Simulation summary

At the HSEsol level, NbBaKS$_4$ (#62) shows a cell volume per atom of 28.2 Å3/atom.
According to hybrid DFT (HSE06), Li6BiTaO8 (P2) has a cell volume per atom of 9.8 Å3/atom.
At the DFT (r2SCAN) level, ZrAuIn (F-43m) shows a cell volume per atom of 22.5 Å3/atom.
According to DFT (r2SCAN), ThAl$_8$Y$_7$O$_{24}$ (#6) has a cell volume per atom of 10.3 Å3/atom.